{"compound": "Ga_Ru in a-Ru46W28N26", "system": "mean over sites", "method": "RPBE on r²SCAN geometries", "remark": "not checked against measurements; a learned potential made the glass; only 2 sites gave a value", "substitutional energy with respect to bulk gallium and bulk ruthenium [eV]": -0.28}